Calculations on WFeNiIr [I-4m2] with r2SCAN with spin–orbit coupling yield a m<sub>L</sub>(Ni) with spins along the a direction of 0.002 Bohr magnetons. With r2SCAN with spin–orbit coupling, we obtain for MgMn2Pt3 [P4/mmm] a m<sub>L</sub>(Mn) with spins along the c direction of 0.027 Bohr magnetons and a m<sub>L</sub>(Mn) with spins along the a direction of 0.017 Bohr magnetons. With r2SCAN with spin–orbit coupling, we obtain for Rh<sub>2</sub>NiSb [#59] a m<sub>L</sub>(Rh) with spins along the c direction of 0.010 Bohr magnetons and a m<sub>L</sub>(Rh) with spins along the a direction of 0.007 Bohr magnetons. Calculations on Mn<sub>2</sub>RhPt<sub>9</sub> [#123] with r2SCAN with spin–orbit coupling yield a m<sub>L</sub>(Mn) with spins along the c direction of 0.032 Bohr magnetons, a m<sub>L</sub>(Rh) with spins along the c direction of 0.000 Bohr magnetons, a m<sub>L</sub>(Mn) with spins along the a direction of 0.042 Bohr magnetons and a m<sub>L</sub>(Rh) with spins along the a direction of 0.036 Bohr magnetons. Calculations on Na<sub>2</sub>MnGeF<sub>6</sub> [#146] with r2SCAN with spin–orbit coupling yield a m<sub>L</sub>(Mn) with spins along the c direction of 0.002 Bohr magnetons and a m<sub>L</sub>(Mn) with spins along the a direction of 0.002 Bohr magnetons. Calculations on NiRh<sub>3</sub>Pt<sub>4</sub> [#139] with r2SCAN with spin–orbit coupling yield a m<sub>L</sub>(Ni) with spins along the c direction of 0.047 Bohr magnetons, a m<sub>L</sub>(Pt) with spins along the c direction of 0.069 Bohr magnetons, an orbital magnetic moment of nickel with spins along [110] of 0.024 Bohr magnetons and an orbital magnetic moment of platinum with spins along [110] of 0.073 Bohr magnetons. Calculations on CaZn2IrO6 [C2/c] with r2SCAN with spin–orbit coupling yield an orbital magnetic moment of iridium with spins along [0.95 0 1] of -0.016 Bohr magnetons and an orbital moment μ<sub>L</sub> of Ir for b-axis magnetisation of -0.024 Bohr magnetons. With r2SCAN with spin–orbit coupling, we obtain for Ba<sub>3</sub>LuRu<sub>2</sub>O<sub>9</sub> [#194] a m<sub>L</sub>(Ru) with spins along the c direction of -0.018 Bohr magnetons and a m<sub>L</sub>(Ru) with spins along the a direction of 0.016 Bohr magnetons. With r2SCAN with spin–orbit coupling, we obtain for Ti<sub>3</sub>FeRh<sub>4</sub> [#12] an orbital magnetic moment of iron with spins along [1 0 −3] of 0.060 Bohr magnetons and an orbital moment μ<sub>L</sub> of Fe for b-axis magnetisation of 0.055 Bohr magnetons. Calculations on AgCrHfSe<sub>4</sub> [#74] with r2SCAN with spin–orbit coupling yield an orbital moment μ<sub>L</sub> of Cr for b-axis magnetisation of -0.001 Bohr magnetons and a m<sub>L</sub>(Cr) with spins along the a direction of -0.002 Bohr magnetons. Calculations on RbMnGaF6 [P312] with r2SCAN with spin–orbit coupling yield a m<sub>L</sub>(Mn) with spins along the c direction of 0.002 Bohr magnetons and an orbital magnetic moment of manganese with spins along [1 −1 0] of 0.002 Bohr magnetons. Calculations on V<sub>5</sub>NiRu<sub>6</sub> [#71] with r2SCAN with spin–orbit coupling yield a m<sub>L</sub>(Ni) with spins along the a direction of 0.052 Bohr magnetons. Calculations on MnCo<sub>2</sub>ZnC [#123] with r2SCAN with spin–orbit coupling yield a m<sub>L</sub>(Mn) with spins along the c direction of 0.014 Bohr magnetons, a m<sub>L</sub>(Zn) with spins along the c direction of -0.003 Bohr magnetons, a m<sub>L</sub>(C) with spins along the c direction of -0.002 Bohr magnetons and a m<sub>L</sub>(Mn) with spins along the a direction of 0.019 Bohr magnetons. Calculations on Zr<sub>2</sub>Fe<sub>2</sub>Zn [#71] with r2SCAN with spin–orbit coupling yield a m<sub>L</sub>(Zr) with spins along the a direction of 0.007 Bohr magnetons, a m<sub>L</sub>(Fe) with spins along the a direction of 0.044 Bohr magnetons and a m<sub>L</sub>(Fe) with spins along the c direction of 0.046 Bohr magnetons. Calculations on TiCr<sub>2</sub>Ni<sub>9</sub> [#123] with r2SCAN with spin–orbit coupling yield a m<sub>L</sub>(Cr) with spins along the c direction of 0.007 Bohr magnetons, an orbital magnetic moment of titanium with spins along [110] of -0.005 Bohr magnetons and an orbital magnetic moment of chromium with spins along [110] of 0.004 Bohr magnetons. Calculations on TiMnRuGe [I-4m2] with r2SCAN with spin–orbit coupling yield a m<sub>L</sub>(Mn) with spins along the c direction of 0.025 Bohr magnetons and a m<sub>L</sub>(Mn) with spins along the a direction of 0.018 Bohr magnetons. Calculations on FeRh<sub>2</sub>Pt<sub>8</sub> [#12] with r2SCAN with spin–orbit coupling yield an orbital moment μ<sub>L</sub> of Fe for b-axis magnetisation of 0.073 Bohr magnetons, an orbital moment μ<sub>L</sub> of Rh for b-axis magnetisation of 0.030 Bohr magnetons, an orbital magnetic moment of iron with spins along [0.23 0 1] of 0.072 Bohr magnetons and an orbital magnetic moment of rhodium with spins along [0.23 0 1] of 0.028 Bohr magnetons. Calculations on Sr<sub>3</sub>Ti<sub>2</sub>VO<sub>8</sub> [#164] with r2SCAN with spin–orbit coupling yield an orbital magnetic moment of vanadium with spins along [0.50 1 0.01] of -0.025 Bohr magnetons. Calculations on MnIr<sub>2</sub>Zn [#225] with r2SCAN with spin–orbit coupling yield an orbital magnetic moment of manganese with spins along [1 1 −1] of 0.084 Bohr magnetons and an orbital magnetic moment of iridium with spins along [1 −1 0] of -0.002 Bohr magnetons. Calculations on EuZr(BO<sub>3</sub>)<sub>2</sub> [#148] with r2SCAN with spin–orbit coupling yield a m<sub>L</sub>(Eu) with spins along the c direction of -0.026 Bohr magnetons and a m<sub>L</sub>(Eu) with spins along the a direction of -0.032 Bohr magnetons. Calculations on MnGeOS [#129] with r2SCAN with spin–orbit coupling yield a m<sub>L</sub>(Mn) with spins along the c direction of -0.004 Bohr magnetons, a m<sub>L</sub>(Ge) with spins along the c direction of -0.011 Bohr magnetons and a m<sub>L</sub>(Mn) with spins along the a direction of 0.001 Bohr magnetons. With r2SCAN with spin–orbit coupling, we obtain for MnNiP<sub>2</sub> [#31] a m<sub>L</sub>(Mn) with spins along the a direction of 0.002 Bohr magnetons and a m<sub>L</sub>(Mn) with spins along the c direction of 0.005 Bohr magnetons.